Simulation summary

RPBE//rev-vdW-DF2 predicts that the reaction SiH3OCH3* → CH3O* + SiH3* on Si-terminated NbSi2(10-12) (remark: not checked against measurements) has a reaction energy at infinite separation of the adsorbed species of -0.47 eV.

r²SCAN-D4//ωB97X-D3(BJ) predicts that the gas-phase dissociative ionization e⁻ + GaBr3(C2H4) → GaBr3 + C2H4⁺ + 2 e⁻ (remark: not checked against measurements) has a thermochemical threshold at 0 K of 10.58 eV.